Calculated properties

When substitutional N at the O site in a-InGaZnO with In:Ga:Zn = 2:1:2 (on O site, pre-defect bond distances 1.90 Å to Ga and 2.05/2.05/2.05 Å to Zn, EC − EF = 0, w.r.t. ½N2 and ½O2) is calculated with HSE06 hybrid DFT (remark: a learned potential made the glass; not checked against measurements, and a related check on crystals missed; a single hole may be bound too weakly; one site in one model), the ΔEf (charge 0) is 4.56 eV.
We ran HSE06 hybrid DFT on N_O in a-InGaZnO4 (on a threefold O site with Ga (1.83, 1.85 Å) and Zn (1.96 Å) neighbors in the defect-free host, Fermi energy at the conduction band edge, with respect to ½N2 and ½O2) (remark: a learned potential made the glass; not checked against measurements, and a related check on crystals missed; a single hole may be bound too weakly; one site in one model) and found that its ΔEf (charge 0) is 4.56 eV.
We ran rev-vdW-DF2 on RuO/Ru(10-11) (remark: this method missed its lab check) and found that its formation energy relative to Ru(s), H2O(g) and H2(g) is 0.38 eV.
When H adatom on Ir(111) precovered with 11.6 F atoms per nm² (simulation cell of 1.03 nm² in the surface plane) is calculated with rev-vdW-DF2 (remark: this method missed its lab check on clean surfaces), the ΔEf (vs. H2(g)) is -0.46 eV and the adsorption energy penalty vs. the clean surface (positive = weaker binding) is 0.04 eV.
When MoHO2F/Mo(110) is calculated with RPBE//rev-vdW-DF2 (remark: the same calculation in rev-vdW-DF2 missed its lab check), the formation energy relative to Mo(s), HF(g), H2O(g) and H2(g) is -2.83 eV.
When an interstitial N2 molecule in a-InGaO with In:Ga = 1:5 (at a void-edge site hosting molecular N2 at q = 0, neither N coordinated to a metal, EF = EC, N2 gas reference) is calculated with HISS (remark: a learned potential made the glass; not checked against measurements; without dispersion; one site in one model), the ΔEf (charge 0) is 1.45 eV.
We ran optB88-vdW//rev-vdW-DF2 on Rh(C2H4)Cp adsorbed on Rh(111) (remark: the same calculation in rev-vdW-DF2 missed its lab check) and found that its formation energy relative to Rh(s), CH4(g) and H2(g) is 6.30 eV.
We ran DD-PBE0 on an interstitial H2 molecule in amorphous In-Ga oxide (In:Ga = 1:2) (mean over sites beside voids, Fermi level at the conduction band minimum, against H2 gas) (remark: a learned potential made the glass; not checked against measurements) and found that its formation energy E_f of the intact H2 molecule with charge 0 is 0.33 eV.
We ran r2SCAN+rVV10//rev-vdW-DF2 on Co/Si-terminated CoSi(100) with adsorbed CH3CH(CH3)NCHCNCH(CH3)CH3 (remark: the same calculation in rev-vdW-DF2 missed its lab check; the slab's lower magnetic state isn't used) and found that its ΔE_form with CH4, NH3 and H2 gases as the energy reference is 6.23 eV.
We ran HSE06 (relaxed in HSE06) on substitutional Cl at the O site in a-InGaZnO with In:Ga:Zn = 1:2:1 (Fermi level at the conduction band edge, reference states ½Cl2 and ½O2, oxygen site with original nearest neighbors Ga (1.86 Å) and In (2.06, 2.16 Å)) (remark: a learned potential made the glass; not checked against measurements; one site in one model; may include the glass's own relaxation) and found that its ΔEf (charge +1) is 1.99 eV.
When CoCl/Co(0001) is calculated with RPBE//rev-vdW-DF2 (remark: the same calculation in rev-vdW-DF2 missed its lab check), the formation energy relative to Co(s), HCl(g) and H2(g) is -0.27 eV.
We ran RPBE//rev-vdW-DF2 on AlH(N(CH3)3) adsorbed on Al-terminated γ-TiAl(110) (remark: the same calculation in rev-vdW-DF2 missed its lab check) and found that its formation energy relative to Al(s), CH4(g), NH3(g) and H2(g) is 2.69 eV.
We ran HSE06 hybrid DFT on an N vacancy near the heterointerface of Al0.25Ga0.75N grown pseudomorphically on GaN(0001) (1.0 Å into the Al0.25Ga0.75N from interface 1, the Ga face, (0001), of GaN against Al0.25Ga0.75N, at a site bonded to 4 Ga, Fermi level at the VBM of GaN, against N2 molecules) (remark: one site in one model; not checked against measurements) and found that its ΔEf, charge state +3 is 0.08 eV, its ΔEf, charge state +2 is 0.60 eV, its ΔEf, charge state +1 is 1.02 eV, its ΔEf, charge state 0 is 4.16 eV and its ΔEf, charge state -1 is 7.36 eV.
When CH3C(O)CHC(CH2)O adsorbed on the NiSi (010) facet terminated by nickel and silicon (b axis shortest, c axis longest) is calculated with optB88-vdW//rev-vdW-DF2 (remark: the same calculation in rev-vdW-DF2 missed its lab check), the ΔE_form with CH4, H2O and H2 gases as the energy reference is 2.86 eV.
We ran r2SCAN meta-GGA on an intact H2 molecule in the interstitial space of amorphous In–Ga–Zn oxide (In/Ga/Zn = 2/1/1) (average over void-adjacent sites, EF = EC, referenced to gas-phase H2) (remark: a learned potential made the glass; not checked against measurements) and found that its formation energy E_f of the intact H2 molecule with charge 0 is 0.15 eV.
When CH3CH2CH2C/C54-TiSi2(131) (Si/Ti-terminated, axis convention a < b < c) is calculated with optB88-vdW//rev-vdW-DF2 (remark: the same calculation in rev-vdW-DF2 missed its lab check), the energy of formation from CH4(g) and H2(g) is 2.19 eV.